DFT results

Zn2BeS3 [Cc], (33-1) surface by r2SCAN+rVV10 => surface energy γ 0.67 J/m2